{"compound": "YNpMg₂Ni₈", "space_group": "R3m", "method": "r2SCAN meta-GGA", "maximum on-site magnetic moment [μB]": 3.40, "net magnetization [T]": 0.17, "Fermi-level spin polarization magnitude [%]": 59}
{"compound": "NbVO₅", "space_group": "P2₁/c", "method": "r²SCAN+rVV10", "total magnetic moment per atom [Bohr magnetons per atom]": 0.0}